DFT results

According to M06-2X, monoclinic TiSn₃S₈ (space group C2/m) has a theoretical widest gap in the density of states around EF of 3.396 eV and a theoretical HOMO-LUMO gap of 3.396 eV. According to r2SCAN+SOC, Y-site La in trigonal Y₂ScN₃ (space group P3̄m1) (substitution level 1/18) has a theoretical widest gap in the density of states around EF of 0.455 eV and a theoretical HOMO-LUMO gap of 0.455 eV. At the DFT (LDA) level, hexagonal TiCr₆P₄ (space group P6̄m2) shows a density of states within about 0.4 eV of the Fermi energy of 1.040 states/eV per atom. At the SCAN+rVV10 level, tetragonal Ba₂MgGa₇ (space group P4̄m2) shows a density of states within about 0.4 eV of the Fermi energy of 0.297 states/eV per atom.